Task: estimate the r2SCAN meta-GGA result for B2 RuAl [Pm-3m] (remark: not checked against measurements).
Answer: Fermi surface area summed over both spins 54.9 Å⁻², mean Fermi velocity 7.31 ×10⁵ m/s and density of states at the Fermi level 0.775 states/(eV atom)

Q: What does ωB97M-V//ωB97X-D3(BJ) give for the gas-phase dissociative ionization e⁻ + MoCl4(PMe3) → MoCl3(PMe3) + Cl⁺ + 2 e⁻ (remark: not checked against measurements; a ground state's spin is unsure)?
A: The thermochemical threshold energy at 0 K is 16.28 eV.

Task: estimate the transition-state theory on ωB97M-V//r2SCAN+rVV10 result for the reaction [C5H7O2]* + Mo(cht)(CO)3 → [C5H7O2]Mo(cht)(CO)2* + CO (Mo(cht)(CO)3 = tricarbonyl(cycloheptatriene)molybdenum) at a full inhibitor layer of acetylacetone (enol) (bound by Hacac + NH2* → C5H7O2* + NH3; 3.4 per nm²) on amorphous Si3N4 surface with 4.3 NH2 nm⁻² and 4.3 NH nm⁻² (in-plane cell area 1.16 nm², pressure of the gas 10 Pa) (remark: not checked against measurements; an unconfirmed saddle; its edge-sharing tetrahedra may be unusually reactive; one patch of a glass that a learned potential made; the slab has a lower form; with estimated vibrations).
Answer: log10 of the net rate per site in s⁻¹, ignoring competing reactions (150 °C) -11.6, log10 of the net rate per site in s⁻¹, ignoring competing reactions (250 °C) -9.6 and log10 of the net rate per site in s⁻¹, ignoring competing reactions (350 °C) -8.2

Task: estimate the r2SCAN+rVV10 result for a parallel-aligned WSe2 bilayer undergoing in-plane interlayer translation from AbA BcB to AbA CaC registry (ε_xx = ε_yy = +4%, atomic planes listed from the bottom, A/B/C for anions and a/b/c for cations) (remark: not checked against measurements).
Answer: peak interlayer shear stress 426 MPa, 2D elastic constant C11 of one layer 99.5 N/m and 2D elastic constant C12 of one layer 20.7 N/m

Task: estimate the r2SCAN on r2SCAN+rVV10 geometries result for the reaction P=O + HF → P(F)-OH of one molecule with one P=O bond in P2O5-SiO2 glass with an atomic ratio Si:P of 8:1 (model composition Si32P4O74) (reaction at the bond whose TS lies lowest of those examined) (remark: barely checked against measurements; the glass is a bond-switching model; probably about 0.2 eV too low, to judge by coupled cluster on molecules).
Answer: activation barrier (from the molecule's lowest state beside the bond) 0.63 eV

Q: What does PBEsol on r2SCAN geometries give for an extra Na atom in amorphous SiO2 of ordinary density, built by bond switching (charge 0, mean over cells' lowest sites) (remark: not checked against measurements; the glass is a bond-switching model; charge or spin leaves the guest in some cells)?
A: The solution energy (against bulk Na) is 0.65 eV and the solution energy (against a free Na atom) is -0.50 eV.

Q: What does harmonic transition-state theory on RPBE//rev-vdW-DF2 give for the bond scission of adsorbed CF3C(O)O that gives CF2C(O)O* and F* on copper (111)?
A: The log10 of the forward rate constant in s⁻¹ (200 °C) is -4.0, the log10 of the forward rate constant in s⁻¹ (300 °C) is -1.0, the log10 of the forward rate constant in s⁻¹ (400 °C) is 1.1 and the log10 of the backward rate constant in s⁻¹ (300 °C, per site at unit coverages) is 10.2.

Task: estimate the RPBE on rescaled r2SCAN geometries result for B migration by the interstitial mechanism in Ti [P63/mmc] (remark: the same calculation in r2SCAN missed its lab check on diffusivities).
Answer: migration barrier for diffusion within the (001) plane (without zero-point energy) 1.22 eV and migration barrier for diffusion within the (001) plane (with zero-point energy from r2SCAN) 1.19 eV

Task: estimate the r2SCAN meta-GGA result for (111) cleavage with Pt replacing Al atoms at the fracture plane in cubic Al [Fm-3m] (platinum sheet concentration 3.63/nm², equivalent to 1 in every 4 primitive planar cells, neutral supercell, split at an interlayer distance of 2.30 Å).
Answer: rigid separation energy (at a rigid opening of 0.25 Å) 0.183 J/m², rigid separation energy (at a rigid opening of 0.45 Å) 0.465 J/m², rigid separation energy (at a rigid opening of 0.65 Å) 0.760 J/m², rigid separation energy (at a rigid opening of 0.9 Å) 1.074 J/m², rigid separation energy (at a rigid opening of 1.4 Å) 1.482 J/m² and rigid separation energy (at a rigid opening of 2.2 Å) 1.792 J/m²

Task: estimate the ωB97M-V//r2SCAN+rVV10 result for the reaction benzotriazole → C6H4N3* + H* (by N-H scission) on amorphous HfO2 with 6.7×10¹⁴ OH/cm² (surface cell area 1.19 nm²) (remark: r2SCAN+rVV10 missed its lab check on barriers; one patch of a glass that a learned potential made).
Answer: activation barrier (from the adsorbed state) 0.19 eV and transition-state energy (relative to the separated reactants) -1.44 eV

Task: estimate the B2GP-PLYP-D3(BJ)//ωB97X-D3(BJ) result for I⁻ formation from gaseous SnH2I2 by electron-induced ion-pair dissociation, leaving SnH2I⁺ (remark: not checked against measurements).
Answer: thermochemical threshold energy at 0 K 7.27 eV

Q: What does HSE06 hybrid DFT give for a C–F defect pair (C_{O}–F_{i}) in alpha-quartz SiO2 [P3221] (charge 0, spin 1/2, about C1 symmetry, nucleus: O with 2 Si at 1.61 to 1.62 Å, 2.79 Å from the atom with the most spin)?
A: The principal ¹⁷O hyperfine value (smallest in size) is -1.70 MHz, the principal ¹⁷O hyperfine value (middle in size) is -1.78 MHz, the principal ¹⁷O hyperfine value (largest in size) is -10.7 MHz and the core-polarization part of the isotropic ¹⁷O hyperfine coupling is 2.18 MHz.

Task: estimate the HSE06 + Boltzmann transport with a constant mean free path result for rhombohedral KCu4Sb2 [R-3m] (at the r2SCAN equilibrium geometry) (remark: not checked against measurements).
Answer: transverse orbital magnetoresistance Δρ/ρ (averaged over three axes, with field times mean free path at 100 T nm) 1.2 %, transverse orbital magnetoresistance Δρ/ρ (averaged over three axes, with field times mean free path at 1000 T nm) 45 %, longitudinal orbital magnetoresistance Δρ/ρ (averaged over three axes, with field times mean free path at 100 T nm) 1.1 % and longitudinal orbital magnetoresistance Δρ/ρ (averaged over three axes, with field times mean free path at 1000 T nm) 15 %

Task: estimate the r2SCAN meta-GGA result for N segregant at the Ta-terminated Cu(111)/WC-type TaN(0001) coincidence interface (0.66 nm² of interface per solute atom, surface cell ratio 4:3, relative rotation 30°, residual TaN strain -0.6% / -0.6%) (remark: not checked against measurements; an idealized interface, with no sites tried inside the TaN).
Answer: segregation energy from an interstitial site in bulk Cu (negative if bound) (most stable site) -2.77 eV

Task: estimate the r2SCAN meta-GGA result for H_O in a-InGaO (In:Ga = 2:1) (one H–Ga bond (1.53 Å) and one H–In bond (2.31 Å), first O neighbour of H at 2.46 Å, defect in the -1 charge state) (remark: a learned potential made the glass; this method's wavenumbers just missed their lab check).
Answer: highest harmonic wavenumber of H 2070 cm-1 and Bader charge of H -0.40 e

Q: What does HSE06 on r2SCAN+rVV10 geometries give for a free-standing (-101) film of 8 cation layers cut from monoclinic (P21/c) ZrO2 (with 1 × (3 O replaced by 2 N) on each face per 35 Å² cell) (remark: this method missed its lab check; the k-mesh can miss a band edge)?
A: The ionisation energy (from the bulk band edge, mean of both faces) is 7.60 eV.